DFT results

crystal; case; method; remark; result
amorphous indium-gallium oxide (1:5 In:Ga); "O atom (bonded to 1 In and 2 Ga; 2.92 Å from the defect) at interstitial H (charge -1; as H on metal; nearest metals In at 1.8 Å, Ga at 2.5 Å, Ga at 2.7 Å, Ga at 2.9 Å and Ga at 3.0 Å)"; HSE06 on r2SCAN geometries; "such values missed their lab check; a learned potential made the glass; usually not the lowest form at this charge"; quadrupole coupling C_Q of ¹⁷O 6.81 MHz
amorphous indium-gallium oxide (2:1 In:Ga); "O atom (bonded to 3 In; to 3 In and 1 Ga without the defect; 3.34 Å from the defect) at interstitial H (charge +1; as a hydroxyl; nearest metals Ga at 2.3 Å, In at 2.4 Å, Ga at 2.6 Å, In at 3.0 Å and In at 3.4 Å)"; LAK on r2SCAN geometries; "such values missed their lab check; a learned potential made the glass"; quadrupole coupling C_Q of ¹⁷O 3.86 MHz
amorphous In-Ga-Zn-O (In:Ga:Zn = 1:4:1); "O atom (bonded to 1 In and 2 Ga; 2.85 Å from the defect) at an O vacancy holding two H (charge 0; as two H on metals; the missing O was bonded to 1 In, 1 Ga and 1 Zn; nearest metals Ga at 1.7 Å, Zn at 2.1 Å, In at 2.3 Å, Ga at 3.3 Å and Ga at 3.7 Å)"; r2SCAN meta-GGA; "such values missed their lab check; a learned potential made the glass"; "quadrupole coupling C_Q of ¹⁷O 6.04 MHz; field-gradient asymmetry η 0.28"
amorphous InGaZnO4 of low density (5.24 g/cm³); "O atom (bonded to 1 In, 2 Ga and 1 Zn; 2.88 Å from the defect) at an O vacancy holding one H (charge -1; as H on metal; the missing O was bonded to 2 In and 1 Zn; nearest metals In at 1.5 Å, In at 1.8 Å, Zn at 2.1 Å, Ga at 3.3 Å and Zn at 3.5 Å)"; HSE06 on r2SCAN geometries; "such values missed their lab check; a learned potential made the glass; it may ionize in a larger cell; metals trap two of the electrons, and in HSE06 such forms are almost never as stable as charge +1"; quadrupole coupling C_Q of ¹⁷O 4.25 MHz
amorphous indium-gallium oxide (1:2 In:Ga); "O atom (bonded to 2 Ga; to 3 Ga without the defect; 2.77 Å from the defect) at an O vacancy with one H 3.4 Å away (charge +1; as H on metal; the missing O was bonded to 1 In and 3 Ga; the metals nearest to the vacant site are Ga at 1.8 Å, Ga at 2.0 Å, Ga at 2.2 Å, In at 2.7 Å and Ga at 3.3 Å)"; LAK on r2SCAN geometries; "such values missed their lab check; a learned potential made the glass"; quadrupole coupling C_Q of ¹⁷O 4.15 MHz
amorphous indium-gallium oxide (3:1 In:Ga); O atom (bonded to 3 In and 1 Ga at 1.86 to 2.27 Å), quenched structure 6, no defects; r2SCAN meta-GGA; "such values missed their lab check; a learned potential made the glass"; "quadrupole coupling C_Q of ¹⁷O -1.63 MHz; field-gradient asymmetry η 0.39"
amorphous In-Ga-Zn-O (In:Ga:Zn = 2:3:1); "O atom (bonded to 3 In and 1 Zn; 3.23 Å from the defect) at an O vacancy (charge +2; the missing O was bonded to 1 In and 2 Ga; nearest metals Ga at 1.9 Å, In at 2.0 Å, Ga at 2.2 Å, In at 2.9 Å and Ga at 3.6 Å)"; HSE06 on r2SCAN geometries; "such values missed their lab check; a learned potential made the glass; includes a lasting rearrangement of the glass; the sign means little, as η is near 1"; quadrupole coupling C_Q of ¹⁷O -1.64 MHz
amorphous gallium-zinc oxide (1:5 Ga:Zn); O atom (bonded to 4 Zn at 1.96 to 2.03 Å) (the 2nd highest in coupling of 3 such), quenched structure 7, no defects; r2SCAN meta-GGA; "such values missed their lab check; a learned potential made the glass"; "quadrupole coupling C_Q of ¹⁷O -2.32 MHz; field-gradient asymmetry η 0.75"
amorphous indium-zinc oxide (1:2 In:Zn); "O atom (bonded to 4 In; 2.54 Å from the defect) at an O vacancy (charge +2; the missing O was bonded to 3 In and 1 Zn; nearest metals In at 2.2 Å, Zn at 2.2 Å, In at 2.5 Å, In at 2.5 Å and Zn at 3.2 Å)"; LAK on r2SCAN geometries; "such values missed their lab check; a learned potential made the glass; includes a lasting rearrangement of the glass; the sign means little, as η is near 1"; quadrupole coupling C_Q of ¹⁷O -1.68 MHz
amorphous gallium-zinc oxide (2:1 Ga:Zn); "O atom (bonded to 3 Ga; to 2 Ga and 1 Zn without the defect; 3.62 Å from the defect) at an O vacancy (charge +2; the missing O was bonded to 2 Ga and 1 Zn; nearest metals Zn at 1.7 Å, Ga at 2.2 Å, Ga at 2.6 Å, Ga at 3.1 Å and Zn at 3.1 Å)"; HSE06 on r2SCAN geometries; "such values missed their lab check; a learned potential made the glass; includes a lasting rearrangement of the glass"; quadrupole coupling C_Q of ¹⁷O 5.73 MHz
amorphous In-Ga-Zn-O (In:Ga:Zn = 10:1:1); O atom (bonded to 3 In and 1 Ga at 1.86 to 2.28 Å), quenched structure 7, no defects; HSE06 on r2SCAN geometries; "such values missed their lab check; a learned potential made the glass"; quadrupole coupling C_Q of ¹⁷O -2.41 MHz
amorphous In-Ga-Zn-O (In:Ga:Zn = 2:1:3); "O atom (bonded to 2 Ga and 1 Zn; 3.08 Å from the defect) at interstitial H (charge -1; as a hydroxyl; nearest metals Zn at 2.3 Å, Zn at 2.4 Å, Ga at 2.7 Å, Zn at 2.9 Å and Ga at 3.0 Å)"; LAK on r2SCAN geometries; "such values missed their lab check; a learned potential made the glass; it may ionize in a larger cell; metals trap two of the electrons, and in HSE06 such forms are almost never as stable as charge +1"; quadrupole coupling C_Q of ¹⁷O 5.05 MHz
amorphous In-Ga-Zn-O (In:Ga:Zn = 1:2:1); "O atom (bonded to 1 In and 2 Ga; to 1 In and 3 Ga without the defect; 3.30 Å from the defect) at interstitial H (charge -1; as a hydroxyl; nearest metals In at 2.7 Å, In at 2.9 Å, Ga at 3.1 Å, Ga at 3.2 Å and In at 3.2 Å)"; LAK on r2SCAN geometries; "such values missed their lab check; a learned potential made the glass; metals trap two of the electrons, and in HSE06 such forms are almost never as stable as charge +1; includes a lasting rearrangement of the glass"; quadrupole coupling C_Q of ¹⁷O 4.60 MHz
amorphous gallium-zinc oxide (5:1 Ga:Zn); "O atom (bonded to 3 Ga; 2.65 Å from the defect) at an O vacancy (charge 0; the missing O was bonded to 3 Ga; nearest metals Ga at 1.4 Å, Ga at 1.6 Å, Ga at 2.0 Å, Ga at 2.8 Å and Zn at 3.1 Å)"; LAK on r2SCAN geometries; "such values missed their lab check; a learned potential made the glass"; quadrupole coupling C_Q of ¹⁷O 5.35 MHz
amorphous Ga₂O₃; "O atom (bonded to 3 Ga; 2.48 Å from the defect) at an O vacancy holding one H (charge +1; as H on metal; the missing O was bonded to 3 Ga; nearest metals Ga at 1.9 Å, Ga at 2.1 Å, Ga at 2.1 Å, Ga at 3.0 Å and Ga at 3.2 Å)"; LAK on r2SCAN geometries; "such values missed their lab check; a learned potential made the glass"; quadrupole coupling C_Q of ¹⁷O 4.22 MHz
amorphous In-Ga-Zn-O (In:Ga:Zn = 1:1:2); O atom (bonded to 1 Ga and 3 Zn at 1.86 to 2.00 Å), quenched structure 7, no defects; r2SCAN meta-GGA; "such values missed their lab check; a learned potential made the glass"; "quadrupole coupling C_Q of ¹⁷O 1.64 MHz; field-gradient asymmetry η 0.76"
amorphous Ga-Zn oxide (Ga:Zn = 1:1); "O atom (bonded to 3 Ga; 3.88 Å from the defect) at an O vacancy holding one H (charge +1; as H on metal; the missing O was bonded to 1 Ga and 2 Zn; nearest metals Zn at 2.0 Å, Ga at 2.1 Å, Zn at 2.3 Å, Ga at 2.9 Å and Ga at 3.2 Å)"; r2SCAN meta-GGA; "such values missed their lab check; a learned potential made the glass"; "quadrupole coupling C_Q of ¹⁷O 5.36 MHz; field-gradient asymmetry η 0.45"